CH3O adsorbed on Si-terminated MnP-type RhSi(011) (axes b < a < c) by optB88-vdW//rev-vdW-DF2 (remark: the same calculation in rev-vdW-DF2 missed its lab check) => energy of formation from CH$_{4}$(g), H$_{2}$O(g) and H$_{2}$(g) -0.30 eV
SiH2I adsorbed on Ni/Si-terminated NiSi(010) (axes b < a < c) by r2SCAN+rVV10//rev-vdW-DF2 (remark: the same calculation in rev-vdW-DF2 missed its lab check) => energy of formation from SiH$_{4}$(g), HI(g) and H$_{2}$(g) -2.03 eV
cyclo[BBB] adsorbed on Ru(10-15) by optB88-vdW//rev-vdW-DF2 (remark: the same calculation in rev-vdW-DF2 missed its lab check) => ΔE$_{form}$ (ref. BH$_{3}$(g) and H$_{2}$(g)) -3.82 eV
SiBr3 adsorbed on Si-terminated TiSi(210) (axes b < c < a) by rev-vdW-DF2 (remark: this method missed its lab check; some starts fell apart, so it may be short-lived) => energy of formation from HBr(g), SiH$_{4}$(g) and H$_{2}$(g) -4.25 eV
fluorine-on-oxygen substitutional defect in InGaZnO$_{4}$ (amorphous, 3 K/ps cooling), on O site, pre-defect bond distances 1.85 Å to Ga and 2.03/2.07/2.09 Å to Zn, E$_{C}$ − E$_{F}$ = 0, w.r.t. ½F$_{2}$ and ½O$_{2}$ by HSE06 (remark: a learned potential made the glass; not checked against measurements; one site in one model) => defect formation energy E^f[X^q] for q = +1 -0.76 eV, defect formation energy E^f[X^q] for q = -1 0.88 eV
O_i in a-In-Ga-O (In:Ga = 3:1), at a site where it rests at charge 0 as a peroxide ion, with O bonded to In at 2.11 Å, In at 2.13 Å, and O bonded to In at 2.12 Å, Ga at 2.14 Å, Fermi level at the conduction band minimum, against ½O2 by HISS (remark: a learned potential made the glass; not checked against measurements, and a related check on crystals missed; one site in one model) => defect formation energy E^f[X^q] for q = -2 -1.10 eV
CHC adsorbed on Ir(111) precovered with 7.8 O per nm², 1.03 nm² cell by RPBE//rev-vdW-DF2 (remark: the same calculation in rev-vdW-DF2 missed its lab check on clean surfaces) => ΔE$_{form}$ (ref. CH$_{4}$(g) and H$_{2}$(g)) 4.54 eV, weakening of adsorption relative to the clean surface (positive if weaker) 1.33 eV
interstitial O in amorphous In-Ga oxide (In:Ga = 1:2), at a site where it rests at charge 0 as a peroxide ion, with O bonded to Ga at 1.83 Å, In at 2.26 Å, and O bonded to In at 2.14 Å, In at 2.45 Å, Fermi level at the conduction band minimum, against ½O2 by HISS (remark: a learned potential made the glass; not checked against measurements, and a related check on crystals missed; one site in one model) => defect formation energy E^f[X^q] for q = 0 0.86 eV
B2* on Rh(211) by optB88-vdW//rev-vdW-DF2 (remark: the same calculation in rev-vdW-DF2 missed its lab check) => ΔE$_{form}$ (ref. BH$_{3}$(g) and H$_{2}$(g)) -2.74 eV
CH$_{3}$CO* on Mo(110) by r2SCAN+rVV10//rev-vdW-DF2 (remark: the same calculation in rev-vdW-DF2 missed its lab check) => energy of formation from CH$_{4}$(g), H$_{2}$O(g) and H$_{2}$(g) 0.68 eV
Ti(HI)(NH)I adsorbed on TiN(100) exposing both N and Ti atoms by optB88-vdW//rev-vdW-DF2 (remark: the same calculation in rev-vdW-DF2 missed its lab check) => formation energy relative to Ti(s), HI(g), NH$_{3}$(g) and H$_{2}$(g) -3.42 eV
CH$_{2}$CC* on Ni(111) by r2SCAN+rVV10//rev-vdW-DF2 (remark: the same calculation in rev-vdW-DF2 missed its lab check) => ΔE$_{form}$ (ref. CH$_{4}$(g) and H$_{2}$(g)) 4.03 eV